First-principles data

crystal & symmetry & case & theory & remark & result \\
\hline
the gas-phase dissociative electron attachment e⁻ + Mg(EtCp)(OH) → Mg(OH) + EtCp⁻ & - & - & CCSD(T)//ωB97X-D3(BJ) & not checked against measurements & 0 K thermochemical limit for the reaction 1.79 eV \\
β-Si₃N₄(0001) surface with 6.0 OH groups and 6.0 NH groups per nm² & - & etch step (*N)Si(OH)3 + H2O(g) → *NH + Si(OH)4(g) (H2O breaking the last Si-N back bond, with a neighbouring group of the surface as the proton's relay; once the site has reacted with 2 H2O), 1.50 nm² supercell & transition-state theory on r2SCAN+rVV10 & this method missed its lab check on barriers; the reference surface relaxed to a lower form; the surface is metastable, as it has a lower form & log₁₀[r(1 Torr, 25 °C)/s⁻¹] for reaction from the gas phase (r per free site) -17.3; log₁₀[r(1 Torr, 250 °C)/s⁻¹] for reaction from the gas phase (r per free site) -9.7; log₁₀[r(1 Torr, 600 °C)/s⁻¹] for reaction from the gas phase (r per free site) -5.6; log base 10 of the per-second reaction rate constant of the adsorbed species at 25 °C -16.9; log base 10 of the per-second reaction rate constant of the adsorbed species at 250 °C -4.8; log base 10 of the per-second reaction rate constant of the adsorbed species at 600 °C 1.6 \\
S added to a regular As-As bond near the interface of Al₂O₃ on the As-terminated (001) face of In₀.₅Ga₀.₅As & - & interface 1 (Al₂O₃ on the upper As-terminated In₀.₅Ga₀.₅As(001) face), 1.2 Å into the In₀.₅Ga₀.₅As & r²SCAN & one site in one model; the passivant doesn't stay bonded at the defect; includes a wider rearrangement of the stack; not checked against measurements & passivation reaction energy (negative if exothermic) exchanging atoms with orthorhombic S8 (Fermi level at mid-gap of In0.5Ga0.5As) -0.68 eV; passivation reaction energy (negative if exothermic) from H2S, releasing H2 (Fermi level at mid-gap of In0.5Ga0.5As) -0.40 eV \\
reaction Si3H8* → SiH3SiHSiH3* + H* on Si-terminated CoSi2(111) precovered with 2.7 Me-amd per nm² & - & 1.49 nm² cell, Me-amd: N,N'-dimethylacetamidinate & optB88-vdW//rev-vdW-DF2 & the same calculation in rev-vdW-DF2 missed its lab check on clean surfaces' barriers; the layer has a lower arrangement that the search missed; the surface itself rearranges; the layer rearranges into a higher form than its reference, and a lower one may exist & activation barrier relative to the adsorbed reactant 0.64 eV; TS energy vs. gas-phase reactant -0.04 eV \\
carborundum (SiC) & P6₃mc, No. 186 & Cu_Si at the Si core of the vacancy-type Frank partial dislocation, 4H, 1/4[0001] Burgers vector, ⟨11-20⟩ line, (0001) fault, lowest core configuration found, one defect per 12.3 Å of dislocation line & r²SCAN & this method missed its lab check in Si; the clean core has a lower form, which was corrected for & defect–dislocation interaction energy at defect charge q = -1, with attraction counted as positive 2.98 eV; defect–dislocation interaction energy at defect charge q = 0, with attraction counted as positive 3.12 eV \\
surface reaction CHCHCHCHCH* + O* ⟶ CHCHCHCHC* + OH* on the Pt(111) slab & - & - & rev-vdW-DF2 & - & TS C···H distance (bond cleavage) 1.39 Å; H–O distance in the transition state, forming bond 1.26 Å; TS imaginary mode frequency with a frozen slab (absolute value) 1511 cm-1; Bader charge on the adsorbate in the transition state (net) -0.64 e; zero-point energy correction to the forward activation energy -0.14 eV \\
H segregated at the Σ5 (210)[001] symmetric tilt grain boundary in fcc Al & - & lowest-energy site, one solute atom per 0.89 nm² & r²SCAN & - & nearest Al neighbour distance from the H solute 1.77 Å; V_Voronoi of the H solute 12.3 Å³ \\
3C-gallium monophosphide & - & antisite Ga on the P sublattice, charge +1, spin 3/2, about Td symmetry, nucleus: P with 4 Ga at 2.34 to 2.37 Å, 3.88 Å from the atom with the most spin, mean of 12 alike & HSE & the ground state is unsure; the isotropic part lacks core polarization & isotropic hfcc a(³¹P) 16.5 MHz; ³¹P anisotropic hyperfine coupling constant b (A∥ = a + 2b) 7.07 MHz \\
baddeleyite-type hafnium(IV) oxide & - & defect pair of a Ca dopant on a Hf site and a W dopant on a Hf site, charge -2, spin 1, about C1 symmetry, nucleus: Hf with 7 O at 2.06 to 2.25 Å, 3.41 Å from the atom with the most spin & r2SCAN on HSE06 geometries & - & Voronoi spin population of the atom 0.006 electrons \\
scandium trialuminide (Al₃Sc) & Pm3̄m, No. 221 & L12, hydrostatic tensile loading & r²SCAN & - & Al–Al distance for the most elongated neighbor pair under 0% average linear strain 2.887 Å; Al–Al distance for the most elongated neighbor pair under 0.8% average linear strain 2.910 Å; Al–Al distance for the most elongated neighbor pair under 2% average linear strain 2.945 Å; Al–Al distance for the most elongated neighbor pair under 4% average linear strain 3.002 Å; Al–Al distance for the most elongated neighbor pair under 6% average linear strain 3.060 Å; Al–Al distance for the most elongated neighbor pair under 8% average linear strain 3.118 Å \\
Mg diffusion along the Σ3 (111)[1-10] symmetric tilt grain boundary in fcc Cu & - & - & r²SCAN & this method missed its lab check & E_seg relative to the most stable bulk Cu site (negative = bound) 0.00 eV \\
aqueous-phase hydrolysis of the Si-N linkage by H₃O⁺ in the SiF₃-N(CH₃)₂ cluster representing SiCN & - & extra explicit waters: 3, etchant: 1 M, mechanism: associative & DLPNO-CCSD(T)/CBS//B3LYP-D4 plus ωB97M-V/SMD solvation & this method missed its lab check; the change with temperature is unreliable; ωB97M-V's Si-N barriers are far below those from measured etch rates & log10 of the per-bond transition state theory rate in s⁻¹ at 80 °C in 1 M etchant 4.4; log10 of the per-bond transition state theory rate in s⁻¹ at 160 °C in 1 M etchant 4.8 \\
freestanding (011)-oriented Hf₀.₅Zr₀.₅O₂ thin film 8 cation layers thick, cut from the ferroelectric orthorhombic Pca2_1 phase & - & P along c, Hf and Zr ordered on alternate planes, 1 NH substituted for as many O per 37 Å² on each face & PBEsol on r2SCAN+rVV10 geometries & not checked against measurements & E(parent bulk) − E(monoclinic P21/c bulk) 55.2 meV per cation \\
OH-terminated amorphous InGaZnO₄ (6.9 OH nm⁻²) & - & band of the O-H stretch of hydrogen-bonded OH bonded to two Zn (the lower in wavenumber of 2 such; one mode per cell) at the reacting site after the step O-MoO2Cl* + H2O → O-MoO2(OH)* + HCl (earlier: MoO2Cl2 binds at O-H and loses Cl as HCl), 1.2 nm² supercell & rev-vdW-DF2 & one small patch, and a learned potential made the glass; the product may have lower forms & avg. bond length (stretching bonds) 0.990 Å \\
MgZnO₂, Pmc2₁ phase, with 6.25% of Mg replaced by Ta (1.3 × 10^21 cm^-3) & - & ordered alloy, periodic array of neutral dopants, at the undoped r2SCAN lattice, site symmetry 1, no spin-orbit coupling & TASK on r2SCAN geometries & not checked against measurements; another form is close in energy, and other methods may prefer it; one dopant per cell can't show mixed charge states & no. of mobile electrons per dopant atom 1 \\
N out-diffusion at the Si-terminated tetragonal MoSi₂(112) surface & - & 1.2 N/nm², most stable site at 2.15–4.3 Å depth → most stable site at depth ≤ 2.15 Å & rev-vdW-DF2 & not checked against measurements; not the effective barrier, as the route passes a lower minimum that would trap the atom & energy of the saddle point relative to the starting site, without zero-point energy 0.35 eV \\
the product complex of the gas-phase protolysis Zr(N(CH3)2)4 + HI → Zr(N(CH3)2)3I + HN(CH3)2 & - & singlet & PW6B95-D3(BJ)//ωB97X-D3(BJ) & not checked against measurements & relative enthalpy at 298 K (vs. separated reactants) -180.6 kJ mol⁻¹ \\
zinc-blende GaAs & F-43m & Ti on Ga's site, charge -1, 2 unpaired electrons, no free-carrier scattering, 1e20 defects/cm³ & PBEsol (partly with r2SCAN force constants) + T-matrix and Boltzmann transport & the same calculation in r2SCAN missed its lab check on dopants that give free carriers; leaves out scattering by the defect's spin or reorientation; from a small supercell, whose images affect the defect strongly; the force constants are rough; sensitive to a small gap between the defect's levels & LTC at 300 K with the defect modelled solely by its mass difference ΔM 34.7 W/mK \\
tungsten(IV) sulfide (WS₂) & P6₃/mmc, No. 194 & 2H polytype, [0001] uniaxial tension, all other stress components zero & r2SCAN+rVV10 & - & smallest Christoffel matrix eigenvalue ρv² over all directions at 7.5% tensile strain 3.9 GPa \\
bare Ni(111) & - & ordered monolayer of the thiol C11H24S (R-SH → RS* + ½ H2, R = undecyl), 4.81 molecules per nm², 1 per cell & rev-vdW-DF2 & - & number of tail bonds in the gauche conformation 0 per cell; ⟨N_bonds⟩ (molecule–surface) 3 per molecule; average S–Ni bond length (molecule–surface) 2.24 Å \\
hydroxylated wurtzite ZnO(101̄0) with 3.0 on-top OH, 3.0 μ-OH and 3.0 H₂O per square nanometre & - & Zr atom (in Cl3Zr; bonded to 3 Cl, and to 3 O of the surface) of the adsorbed product of the step O-H* + ZrCl4 → O-ZrCl3* + HCl, surface coverage 0.75 nm⁻² & r2SCAN on r2SCAN+rVV10 geometries & the product may have lower forms & ground-state Bader charge of Zr 2.56 e \\
AgCl(100) & - & reaction Ag* + Cl* + Hhfac(g) → Ag vacancy + Ag(hfac)(g) + HCl(g) at a top Ag atom (originally bonded to 4 Cl), 1.81 nm² cell & HSE06-D3(BJ)//r2SCAN+rVV10 & r2SCAN+rVV10 missed its lab check on which materials etch; the whole slab distorted, so it may not be the real surface & ΔE_rxn per atom removed (overall reaction) 3.30 eV \\
GaN/Si₃N₄ heterostructure formed on the polar surfaces of GaN & - & N atom (bonded to 3 Si at 1.72 to 1.73 Å; 2.8 Å from the defect's centre; 3.5 Å into the amorphous Si3N4 from the interface at the Ga face (0001) of GaN) at an N vacancy (charge +3; 5.1 Å into the amorphous Si3N4 from the interface at the Ga face (0001) of GaN) in a stack & HSE06 ΔSCF & atoms' shifts narrowly missed their lab check; one small model of the interface; includes a wider rearrangement of the stack; a lower structure may be missing; includes this model's interface dipole & EB(N 1s) − ⟨EB⟩(N 1s inside defect-free GaN) 1.31 eV \\
Al/Co-terminated CoAl(110) with O at the transition state for inward diffusion & - & 4.4 O/nm² (3/cell), weakest-bound adatom, surface ↔ subsurface (≤ 2.15 Å deep), most stable site of each, rest on the surface & rev-vdW-DF2 & the saddle leads to a state with another adatom moved & O vib. freq. (fixed host, lower of 2 modes ⊥ to path) 479 cm-1; higher frequency of the two O modes orthogonal to the reaction coordinate in a rigid host 566 cm-1 \\